First-principles data

Calculations on Al(Zn)–V(Zn) in wurtzite ZnO (charge 0, spin 1/2, about C1 symmetry, nucleus: Zn with 4 O at 1.93 to 2.01 Å, 2.01 Å from the atom with the most spin) with r2SCAN on HSE06 geometries yield a ⁶⁷Zn quadrupolar coupling constant CQ of 11.4 MHz and an integrated spin magnetization in the atom's Voronoi volume of 0.014 electrons. With PBEsol on HSE06 geometries, we obtain for N on O's site in InGaZnO4 (space group P2/m) (Ga and Zn ordered in rows, charge 0, spin 1/2, on the O site with 2 Ga and 2 Zn at a mean 2.03 Å, about Cs symmetry, nucleus: Zn with 4 O at 1.95 to 1.99 Å, 2.5 Å from the atom with the most spin) a ⁶⁷Zn quadrupolar coupling constant CQ of -6.15 MHz and an integrated spin magnetization in the atom's Voronoi volume of 0.031 electrons. Calculations on Zn(Si)–Cu(i) in Si-I (charge +1, spin 1, about C3v symmetry, nucleus: Zn with 4 Si at 2.27 to 2.56 Å and 1 Cu at 2.34 Å, part of the defect, 2.55 Å from the atom with the most spin) with PBEsol on HSE06 geometries (remark: the ground state is unsure; probably depends on the cell's size) yield a ⁶⁷Zn quadrupolar coupling constant CQ of -37.3 MHz and an integrated spin magnetization in the atom's Voronoi volume of 0.123 electrons. Calculations on Zn on Al's site in alpha-Al2O3 (space group R-3c) (charge 0, spin 1/2, about C1 symmetry, nucleus: Zn with 6 O at 1.92 to 2.12 Å, part of the defect, 2.08 Å from the atom with the most spin) with DD-PBE0 on HSE06 geometries yield a ⁶⁷Zn quadrupolar coupling constant CQ of 34.5 MHz and an integrated spin magnetization in the atom's Voronoi volume of 0.122 electrons.